DFT results

compound	symmetry	functional	G-modulus [GPa]	tensile modulus [GPa]
Al3Pt17Fe10	P-1	r²SCAN	76	205
Ta2GaTe2	C2/m	r²SCAN	15	40
Mo6YLiS8	P-1	r2SCAN+rVV10	53	134
Ga11ZnHfAs13	P1	r2SCAN+rVV10	39	99
NbTi2C2	C2/c	r²SCAN	129	317
Dy15H4O15F11	Cm	r²SCAN	74	189
Ir3Cr	Pm-3m	r²SCAN	219	533
Sc2TiN3	P-3m1	r²SCAN	187	445